Computed values

Compound, Case, Functional, Remark, "Mo 3d5/2 binding energy (referenced to the Fermi level, calibrated to one measured line) [eV]", ΔBE(Mo 3d5/2) vs. the substrate peak [eV]
clean Mo(110) surface, "surface Mo atom (bonded to 10 Mo, and to N of the adsorbate; 0.1 Å above the adsorbate-free surface's top heavy atom; one of 5 alike) beside reacted W(NtBu)2(NMe2)2 (split into C10H24N3W (on Mo) and C2H6N (on Mo)), at a coverage of 0.65/nm²", RPBE ΔSCF on r2SCAN+rVV10 geometries, "its lab check passed, but had no case like this; other products may be lower", 227.83, -0.06